Computed values

When PdPtIn2 (P4/mmm, No. 123) is calculated with r2SCAN, the incompressibility is 146 GPa. We ran r2SCAN on Nd3BeAlS7 (P63) and found that its incompressibility is 61 GPa. We ran r2SCAN on NaPd3 (Pm-3m, No. 221) and found that its incompressibility is 109 GPa. When SrY2Zr6N9 (P-3m1, No. 164) is calculated with r2SCAN, the incompressibility is 215 GPa.